Tl5LaS4 [C2/m] was studied in OFR2, where its m_h* (harmonic average over directions) equals 0.498 mₑ.
Within rSCAN, Ga2SSe2 [Cm] is found to have a m_h* (harmonic average over directions) of 0.827 mₑ.
Within SCAN+rVV10, GaInB4As6 [Cm] is found to have a m_h* (harmonic average over directions) of 0.211 mₑ.
YLuH2O2S2 [Pm] was studied in PBEsol, where its m_h* (harmonic average over directions) equals 0.953 mₑ, its Hill shear modulus equals 33.10 GPa, its VRH Young's modulus equals 86.80 GPa, its highest Γ-point phonon frequency of the simulation cell equals 3522 1/cm, its formation energy referenced to the P21/m phases of YHOS and LuHOS equals 1.327 meV atom⁻¹ and its Hill-averaged Poisson ratio equals 0.311.
Mg5SrS6 [C2/m] was studied in GLLB-SC, where its m_h* (harmonic average over directions) equals 0.614 mₑ.
A two-dimensional (2D) nanosheet of CoAsO4 [C2/m] (4-layer slab) was studied in HSE06+D3 (remark: doubtful), where its m_h* (harmonic average over directions) equals 2.327 mₑ.
Within PBEsol, SnAg2BaTeS2Se [P1] is found to have a m_h* (harmonic average over directions) of 0.435 mₑ.
In2Ba2O5 [C2/m] was studied in PBEsol (remark: doubtful), where its m_h* (harmonic average over directions) equals 1.394 mₑ.
InAl3Cd2O8 [R-3m] was studied in PBEsol, where its m_h* (harmonic average over directions) equals 1.753 mₑ, its Hill shear modulus equals 66.34 GPa, its VRH Young's modulus equals 175.8 GPa, its highest Γ-point phonon frequency of the simulation cell equals 696.7 1/cm, its formation energy referenced to the Fd-3m phases of CdIn2O4 and CdAl2O4 equals 18.11 meV atom⁻¹ and its Hill-averaged Poisson ratio equals 0.325.
Within optB88-vdW, CuCs2As [Cmcm] is found to have a m_h* (harmonic average over directions) of 1.028 mₑ.
Within mBJ, BaSrPd2Te2 [Pc] is found to have a m_h* (harmonic average over directions) of 0.327 mₑ.
ScLaO3 [P21/m] was studied in TASK (remark: doubtful), where its m_h* (harmonic average over directions) equals 2.041 mₑ.
Within r2SCAN, NaKGe2As2 [P3m1] is found to have a m_h* (harmonic average over directions) of 0.318 mₑ.
A two-dimensional (2D) nanosheet of SnSr2I6 [C2/m] (2-layer slab) was studied in r²SCAN+rVV10, where its m_h* (harmonic average over directions) equals 1.184 mₑ.
Within mBEEF, K2Sb2STe3 [P1] (remark: doubtful) is found to have a m_h* (harmonic average over directions) of 1.802 mₑ.
Within LDA, GeSSe [P21/c] (remark: doubtful) is found to have a m_h* (harmonic average over directions) of 0.698 mₑ.